Calculated properties

compound & system & method & remark & vertical CTL (0 → -1) referenced to the VBM of a-In₃GaZn₂O₈ [eV] & ionic relaxation energy in charge state -1 after a vertical transition from charge state 0 [eV] & vertical CTL (-1 → 0) referenced to the VBM of a-In₃GaZn₂O₈ [eV] & ionic relaxation energy in charge state 0 after a vertical transition from charge state -1 [eV] & ΔQ (0/-1) [amu^½ Å] \\
\hline
N on O's site near the interface of amorphous HfO2 on amorphous In3GaZn2O8 & 0.5 Å into the amorphous In3GaZn2O8 from interface 1, at a site bonded to 1 Ga + 1 Hf + 1 Zn & HSE & one site in one model; the glass itself may hold the carrier; includes a wider rearrangement of the stack; this method missed its lab check; includes rebonding & 2.88 & 1.01 & 0.39 & 1.47 & 37.0 \\